Crystal, Space group, System, Functional, Separation of the neighboring niobium atoms pulled apart most when sheared to 0% strain [Å], Separation of the neighboring niobium atoms pulled apart most when sheared to 1.4% strain [Å]
Nb, Im-3m, "in shear on (123) along [11-1], other stresses relaxed", r2SCAN meta-GGA, 2.861, 2.887